Simulation summary

## intermetallic WNi (P4/mmm)
PBE results
density of states within about 0.2 eV of the Fermi level: 0.958 states/eV per atom
mean Fermi velocity: 3.828 10⁵ m/s

## TaSi2C3 (P3m1), -0.5% biaxial strain in the (0001) plane
PBEsol results
density of states within about 0.2 eV of the Fermi level: 0.410 states/eV per atom
energy relative to the unstrained cell: 0.970 meV/atom
mean in-plane stress, positive in tension: -2.509 GPa